{"compound": "Ti3NbSi8", "space_group": "Cm", "method": "DFT-PBE", "mean density of states in a window of roughly ±0.4 eV centred on EF [states/eV per atom]": 0.352}
{"compound": "TiNb3CN3", "space_group": "P4/mmm", "system": "-1% biaxial strain in the (001) plane", "method": "DFT-r2SCAN", "volume per atom [Å³/atom]": 10.4}